| Crystal | Space group | System | Functional | Remark | Result |
|---|---|---|---|---|---|
| ZnInGaO4 | R3m | Rh on Zn's site | r²SCAN with HSE06 band edges | further charges may be stable | E_ZPL (electron capture, initial charge +2) 1.60 eV; structural relaxation energy after a defect of charge +2 captures an electron 0.91 eV; mean energy of the phonons coupled to electron capture by a center of charge +2 67 meV; Huang–Rhys factor S (lower bound, electron capture, q = +2) 13.5; classical electron capture barrier for charge state +2 0.13 eV; PL peak position for radiative electron capture by the +2 charge state 0.69 eV |
| Ga2InCl7(100) | Pna21, no. 33 | Cl termination above Cl, Cl and InGa, from the bulk band edges | HSE06 | - | valence band maximum below the vacuum level 7.29 eV |
| ordered ZnSe0.25S0.75 | R3m, no. 160 | F incorporated on the S sublattice, site 3a at 0 0 0.56 | HSE06 | - | E(1+/1-) - E_VBM 2.14 eV; E_CBM - E(1+/1-) 0.58 eV |
| AlIn2N3 | Cmc21, no. 36 | Mg incorporated on the Al sublattice | r²SCAN with HSE06 band edges | further charges may be stable | number of unpaired spins in charge state 0 1; number of unpaired spins in charge state -1 0.00 |
| Sb2S3 (antimony trisulfide) | C2/m, no. 12 | F incorporated on the S sublattice, site 4i at 0.43 0 0.66, in the growth that favours it most | r²SCAN+rVV10 with HSE06 band edges | - | formation energy with the Fermi level at midgap 0.41 eV |
| CuBaSi2P3 | P21/m, no. 11 | Ge incorporated on the P sublattice, site 4f at 0.38 0.55 0.25, in the growth that favours it most | r²SCAN with HSE06 band edges | further charges may be stable | ΔE_f(q = 0) with the Fermi energy at the VBM 1.25 eV; ΔE_f(q = -1) with the Fermi energy at the VBM 1.75 eV |
| K2LiGaF6 | Fm-3m | Li on Ga's site | r²SCAN with HSE06 band edges | further charges may be stable | number of unpaired spins in charge state -1 1; number of unpaired spins in charge state -2 0.00 |
| defect chalcopyrite zinc gallium telluride | I-4, no. 82 | interstitial H atom, in the growth that favours it most | r²SCAN+rVV10 with HSE06 band edges | - | formation energy with the Fermi level at midgap 1.85 eV |
| AgCd2InS4 | I-42m | Li on Cd's site | r²SCAN+rVV10 with HSE06 band edges | - | E(0/1-) - E_VBM 0.10 eV; E_CBM - E(0/1-) 1.66 eV |
| PdTa2S6 | C2/m, no. 12 | P incorporated on the S sublattice, site 4i at 0.01 0 0.24 | HSE06 | - | E(0/1-) - E_VBM 0.01 eV; E_CBM - E(0/1-) 0.29 eV |
| Pt3PdY4(012) | Pm, no. 6 | PdPt termination above 2 Y and, on the other side, 2 Pt termination above 2 Y | r²SCAN | - | mean E_surf 1.15 J m-2; azimuthally averaged mean surface stress (tensile > 0) 1.1 N/m |
| trigonal antimony triiodide(10-11) | - | I termination above I and Sb | r²SCAN+rVV10 | - | change in distance of the outermost I atoms from the slab midplane on relaxation 0.03 Å |
| tetragonal lead titanate | P4mm, no. 99 | Ti-on-Pb antisite defect | HSE06 | further charges may be stable | emission FWHM at room temperature for electron capture in charge state +2 0.66 eV |
| C6H4Ag2N8 | Pna21, no. 33 | Si incorporated on the N sublattice, site 4a at 0.15 0.28 0.47 | r²SCAN+rVV10 with HSE06 band edges | - | ZPL energy for hole capture by the -1 charge state 2.11 eV; Franck–Condon shift for hole capture at charge -1 0.42 eV; mean phonon energy of the q → q + 1 hole-capture transition with q = -1 57 meV; ΔE_b (classical, nonradiative hole capture, q = -1) 1.71 eV; emission peak energy for radiative hole capture in charge state -1 1.69 eV; emission bandwidth at room temperature for hole capture by a center of charge -1 0.41 eV |
| VOF3 (vanadium oxytrifluoride) | P21/c, no. 14 | neutral F vacancy, site 4e at 0.41 0.61 0.81, F-rich | r²SCAN+rVV10 | - | unrelaxed defect formation energy 4.23 eV; total magnetic moment change ΔM 1 μ_B |
| CaRh0.75Zr0.25O3 | Pnma, no. 62 | randomly substituted solid solution | r²SCAN | - | average volume per atom 11.7 Å3/atom |